DFT results

We ran r2SCAN+D3(BJ)-ATM on BaCu2Al (#12) (remark: doubtful: the k-mesh, or the interpolation on it, may be too coarse) and found that its density of states within about 0.4 eV of the Fermi level is 0.576 states/eV per atom.
We ran LDA on TiCoSi (#62) and found that its density of states within about 0.4 eV of the Fermi level is 0.744 states/eV per atom.
We ran HISS on HfTaPdSb3 (I212121) and found that its density of states within about 0.4 eV of the Fermi level is 0.395 states/eV per atom.
When ordered Ta0.75Nb0.25AsO (#1) is calculated with HSE06, the density of states within about 0.4 eV of the Fermi level is 0.226 states/eV per atom.
We ran PBEsol on Co4Nb3V (I4/mmm) and found that its density of states within about 0.4 eV of the Fermi level is 1.144 states/eV per atom, its shear modulus (Hill average) is 63.87 GPa, its Young's modulus (Hill average) is 175.3 GPa, its highest zone-centre vibration of the computed cell is 294.6 cm⁻¹, its energy of mixing from CoV and CoNb in the P4/mmm structure is 28.53 meV/atom and its Poisson's ratio (Hill average) is 0.372.
When LaYRu2Ge2Si4 (#38) is calculated with r2SCAN, the density of states within about 0.4 eV of the Fermi level is 0.351 states/eV per atom, the highest zone-centre vibration of the computed cell is 432.1 cm⁻¹ and the energy of mixing from LaRuGeSi2 and YRuGeSi2 in the I4mm structure is 3.583 meV/atom.
When Ge2Si3C2 (R3m) (at 2 GPa) is calculated with LDA, the density of states within about 0.4 eV of the Fermi level is 0.146 states/eV per atom.
We ran HSE06 on CoRh3S8 (#166) and found that its density of states within about 0.4 eV of the Fermi level is 0.530 states/eV per atom.
When TaNbV10 (C2/m) is calculated with r2SCAN+D3(BJ), the density of states within about 0.4 eV of the Fermi level is 1.488 states/eV per atom and the energy of mixing from NbV5 and TaV5 in the P-3m1 structure is -0.869 meV/atom.
We ran optB88-vdW on NbV5 (C2/m) and found that its density of states within about 0.4 eV of the Fermi level is 1.615 states/eV per atom.
We ran r2SCAN+D3(BJ) on TiGaB (#187) and found that its density of states within about 0.4 eV of the Fermi level is 0.207 states/eV per atom.
We ran HSE06 on Al3Zn5P4 (#8) and found that its density of states within about 0.4 eV of the Fermi level is 0.305 states/eV per atom.
We ran r2SCAN+rVV10 on SrNi2Ge2 (#69) and found that its density of states within about 0.4 eV of the Fermi level is 0.602 states/eV per atom.
When ordered Hf0.5Zr0.5PtGa2 (#38) is calculated with WC, the density of states within about 0.4 eV of the Fermi level is 0.396 states/eV per atom.
When Ga2AlN2Sb (#8) is calculated with PBEsol, the density of states within about 0.4 eV of the Fermi level is 0.192 states/eV per atom and the highest zone-centre vibration of the computed cell is 594.6 cm⁻¹.
We ran LDA on SrPdAu4 (#38) and found that its density of states within about 0.4 eV of the Fermi level is 0.270 states/eV per atom.
When Co4Al2InGe (#47) is calculated with r2SCAN, the density of states within about 0.4 eV of the Fermi level is 0.401 states/eV per atom, the spin polarisation near the Fermi level is 15.91 %, the highest zone-centre vibration of the computed cell is 327.1 cm⁻¹, the largest spin moment on one atom is 0.909 μB and the energy of mixing from Co4Al3Ge and Co4In3Ge in the Pmmm structure is 40.40 meV/atom.
We ran r2SCAN on Sc6Tl2InS3 (#12) and found that its density of states within about 0.4 eV of the Fermi level is 0.476 states/eV per atom.
We ran PBEsol on PdSn (Pnma) and found that its density of states within about 0.4 eV of the Fermi level is 0.263 states/eV per atom.
When ordered VSe1.5Te0.5 (#187) is calculated with r2SCAN+D3(BJ), the density of states within about 0.4 eV of the Fermi level is 0.330 states/eV per atom, the spin polarisation near the Fermi level is 5.91 %, the shear modulus (Hill average) is 20.95 GPa, the Young's modulus (Hill average) is 53.44 GPa, the elastic constant C11 is 110.0 GPa and the elastic constant C12 is 46.17 GPa.
When NiPdZn2As2 (P-4m2) is calculated with LAK, the density of states within about 0.4 eV of the Fermi level is 0.316 states/eV per atom.
We ran r2SCAN on V3Cr2 (#69) and found that its density of states within about 0.4 eV of the Fermi level is 1.165 states/eV per atom.
When AgSO4 (#2) (+3% (010) biaxial strain) is calculated with WC, the density of states within about 0.4 eV of the Fermi level is 0.325 states/eV per atom, the energy relative to the unstrained cell is 2.753 meV/atom and the mean in-plane stress, positive in tension is 1.104 GPa.
We ran HSE06 on ScGe (P21/m) and found that its density of states within about 0.4 eV of the Fermi level is 0.399 states/eV per atom and its highest zone-centre vibration of the computed cell is 274.5 cm⁻¹.